Simulation summary

a-InGaZnO₄ at a low density of 5.53 g/cm³, In atom (bonded to 6 O at 2.08 to 2.56 Å), sample 5, generated by quenching, no defect introduced / r²SCAN (remark: such values missed their lab check, which had only other elements; a learned potential made the glass) / C_Q (e²qQ/h) of ¹¹⁵In: -289 MHz / quadrupolar asymmetry parameter ηQ: 0.75